Simulation summary

We ran MACE-MPA-0 (machine-learned potential) on Mg3Sc2Fe (P4/mmm) (remark: without LO-TO splitting) and found that its ω_max(Γ) is 239 cm^-1. When HgBe3S2Se2 (Pmm2) (+1.6% biaxial strain in the (001) plane, other dimensions held) is calculated with evGW0@r2SCAN, the calculated bandgap is 2.72 eV. We ran PET-OMAD-S+D3(BJ) (machine-learned potential) on Na3InI2Cl4 (P-1) (+2% biaxial strain in the (001) plane) and found that its lowest ω_opt(Γ) (< 0 if imaginary) is 33.21 cm^-1. We ran PBEsol+DMFT on SrFe2F6 (P-31m) and found that its calculated bandgap is 4.95 eV.